DFT results

Li1 O1 Rb1 [#62]
functional: r2SCAN+U
net moment: 0.00 μB per atom